| Compound | System | Method | Remark | Result |
|---|---|---|---|---|
| amorphous InGaZnO4 (a-InGaZnO4) | Ga atom (bonded to 5 O; 3.66 Å from the defect) at an O vacancy (charge +2; the missing O was bonded to 1 In, 1 Ga and 1 Zn; nearest metals In at 2.1 Å, Zn at 2.2 Å, Ga at 2.4 Å, Zn at 2.9 Å and Zn at 3.0 Å) | HSE06 on r²SCAN geometries | such values missed their lab check; a learned potential made the glass; the sign means little, as η is near 1 | quadrupole coupling C_Q of ⁷¹Ga -17.5 MHz |
| amorphous indium gallium zinc oxide with an atomic ratio of In:Ga:Zn = 2:1:2 | Ga atom (bonded to 5 O; 2.75 Å from the defect) at an O vacancy holding one H (charge -1; as H on metal; the missing O was bonded to 1 In, 1 Ga and 2 Zn; nearest metals Ga at 1.5 Å, In at 1.9 Å, Zn at 2.2 Å, In at 3.0 Å and In at 3.6 Å) | LAK on r²SCAN geometries | such values missed their lab check; a learned potential made the glass; metals trap two of the electrons, and in HSE06 such forms are almost never as stable as charge +1 | quadrupole coupling C_Q of ⁷¹Ga 23.6 MHz |
| amorphous Ga2O3 | Ga atom (bonded to 5 O; 3.31 Å from the defect) at interstitial H (charge +1; as a hydroxyl; nearest metals Ga at 2.4 Å, Ga at 2.5 Å, Ga at 3.0 Å, Ga at 3.3 Å and Ga at 3.4 Å) | r²SCAN | such values missed their lab check; a learned potential made the glass | quadrupole coupling C_Q of ⁷¹Ga 17.6 MHz; field-gradient asymmetry η 0.71 |
| amorphous In-Ga oxide (In:Ga = 2:1) | Ga atom (bonded to 4 O at 1.81 to 1.91 Å) (the lower in coupling of 2 such), defect-free, quenched sample 1 | r²SCAN with semicore states | such values missed their lab check; a learned potential made the glass | quadrupole coupling C_Q of ⁷¹Ga 21.5 MHz |
| amorphous indium gallium zinc oxide with an atomic ratio of In:Ga:Zn = 1:3:2 | Ga atom (bonded to 4 O at 1.82 to 1.89 Å) (the lower in coupling of 2 such), melt-quench model no. 2, without defects | r²SCAN with semicore states | such values missed their lab check; a learned potential made the glass; the sign means little, as η is near 1 | quadrupole coupling C_Q of ⁷¹Ga 10.6 MHz |